{"formula": "α-cristobalite SiO2(101) slab bearing 4.9 single silanols (≡Si-OH) per square nanometer of surface", "case": "band of the Si-O stretch of OH bonded to Si (one mode per cell) at the reacting site after the step O-HfCl(OH)2* + H2O → O-Hf(OH)3* + HCl (earlier: HfCl4 binds at O-H and loses Cl as HCl, then H2O replaces the grafted group's Cl with OH, releasing HCl (twice)), cell area 1.6 nm²", "xc": "rev-vdW-DF2", "remark": "not checked against measurements; the product may have lower forms", "out-of-plane IR intensity per cell [km/mol]": 51}